First-principles data

Q: What does DFT-PBE give for PtPdSi2 in Pmn21?
A: The heat of formation is -0.59 eV per atom.

Task: estimate the PBE+D3(BJ) result for monoclinic Sn1 Te8 Ti2 Zr1 in P2/m.
Answer: heat of formation -0.55 eV per atom